Computed values

Within DFT (r2SCAN), CaHf2N3 (Pnma) is found to have a least plasma energy over polarisations of 4.04 eV, a ratio of the second-greatest to the greatest of the three principal plasma energies of 0.75, a share of sunlight that a flat surface absorbs of 49 %, a transmittance of daylight through a film 200 nm thick of 7 %, a plasmonic quality −ε1/ε2 at 555 nm of 0.00 and a reflectance at 555 nm of 10 %.